- chalcopyrite ZnGeAs₂: derived from HSE06 and from an estimate of the branch point (r2SCAN) shifted branch point energy EBP above the conduction band edge -0.858 eV
- monoclinic Cd₂Ge₂AsP₃ (space group C2): derived from HSE06 and from an estimate of the branch point (r2SCAN) shifted branch point energy EBP above the conduction band edge -0.985 eV
- monoclinic Ba₂GeTe₂Se₂ (space group P2₁/m): derived from HSE06 and from an estimate of the branch point (r2SCAN+rVV10) shifted branch point energy EBP above the conduction band edge -0.585 eV
- cubic Ca₆Sn₂O (space group Fm3̄m): derived from HSE06 and from an estimate of the branch point (r2SCAN) shifted branch point energy EBP above the conduction band edge -0.447 eV
- monoclinic Mg₂ZnS₃ (space group Cc): derived from HSE06 and from an estimate of the branch point (r2SCAN+rVV10) shifted branch point energy EBP above the conduction band edge -1.709 eV
- tetragonal ordered ZnTe₀.₁₂₅Se₀.₈₇₅ (space group P4̄m2): derived from HSE06 and from an estimate of the branch point (r2SCAN) shifted branch point energy EBP above the conduction band edge -0.846 eV
- tetragonal Sr₃Ga₂O₆ (space group I4/mmm): derived from HSE06 and from an estimate of the branch point (r2SCAN) shifted branch point energy EBP above the conduction band edge -0.099 eV
- monoclinic ordered In₀.₇₅Al₀.₂₅N (space group Cm): derived from HSE06 and from an estimate of the branch point (r2SCAN) shifted branch point energy EBP above the conduction band edge 0.376 eV
- monoclinic Be₂Sn₂SbP₃ (space group C2): derived from HSE06 and from an estimate of the branch point (r2SCAN) shifted branch point energy EBP above the conduction band edge -0.967 eV
- InAlTe3 (space group Cc): derived from HSE06 and from an estimate of the branch point (r2SCAN+rVV10) shifted branch point energy EBP above the conduction band edge -1.051 eV
- monoclinic Mg₂Ge₂AsP₃ (space group C2): derived from HSE06 and from an estimate of the branch point (r2SCAN) shifted branch point energy EBP above the conduction band edge -1.329 eV
- rhombohedral AlGeSe (space group R3̄m): derived from HSE06 and from an estimate of the branch point (r2SCAN+rVV10) shifted branch point energy EBP above the conduction band edge -1.545 eV
- CuAu-type In₀.₅Ga₀.₅As: derived from HSE06 and from an estimate of the branch point (r2SCAN+rVV10) shifted branch point energy EBP above the conduction band edge -0.28 eV
- calcium-ferrite-type CaGa2O4 (space group Pnma): derived from HSE06 and from an estimate of the branch point (r2SCAN) shifted branch point energy EBP above the conduction band edge -1.469 eV
- tetragonal ordered Mg₀.₅Zn₀.₅S (space group P4̄m2): derived from HSE06 and from an estimate of the branch point (r2SCAN) shifted branch point energy EBP above the conduction band edge -1.454 eV
- MgHgSn2P4 (space group I-4): derived from HSE06 and from an estimate of the branch point (r2SCAN) shifted branch point energy EBP above the conduction band edge -0.703 eV